First-principles data

* amorphous HfO2 with 6.7 OH per nm², surface Hf atom (bonded to 6 O, and to O of the adsorbate; 2.3 Å below the adsorbate-free surface's top heavy atom; one of 2 alike) beside intact adsorbed butanal, coverage 0.84 per nm²: PBEsol ΔSCF on r²SCAN+rVV10 geometries (remark: its lab check passed, but had no case like this; one small patch, and a learned potential made the glass; its calibration, in a metal, may not carry over; a bond of the surface opens; less sure for a transition metal in a compound) Hf 4f7/2 core-level binding energy (CLBE, from the surface's pre-adsorption vacuum level, aligned to one measured peak) 20.61 eV